Computed values

## NbSeTe in P3m1, -1.2% biaxial strain in the (0001) plane
PBE+D3(BJ) results
density of states within about 0.4 eV of the Fermi level: 0.762 states/eV per atom
energy relative to the unstrained cell: 3.581 meV/atom
mean in-plane stress, positive in tension: -1.988 GPa